Calculated properties

1. amorphous InGaZnO4, O atom (bonded to 2 In, 1 Ga and 1 Zn; 2.31 Å from the defect) at interstitial H (charge +1; as a hydroxyl; nearest metals Zn at 2.4 Å, Ga at 2.5 Å, In at 2.8 Å, In at 2.9 Å and Zn at 2.9 Å): r2SCAN (remark: such values missed their lab check; a learned potential made the glass; includes a lasting rearrangement of the glass) oxygen-17 quadrupolar coupling C_Q -3.46 MHz, EFG asymmetry parameter η 0.86